Calculated properties

At the LAK level, a 2D form of monoclinic Hf2S3Se3Sn in No. 8 (2-layer) shows an electron band mass of 0.38 m0.
According to rSCAN, a 2D form of paraguanajuatite (bismuth selenide) (1-layer) has a conduction band minimum below the vacuum level of 5.03 eV.
According to PBEsol, a (100) surface slab of GeN2OSi (thickness: approx. 10 Å, indexing: ordered cell, substitution: As for outermost N) has a conduction band minimum below the vacuum level of 3.89 eV.
At the PET-OMat-S (machine-learned potential) level, the neutral point defect Co_Al (8-fold site) in tetragonal Al4Co3Ru in No. 123 (32-atom simulation cell, with respect to the elemental phases) shows a ΔEf of 1.79 eV.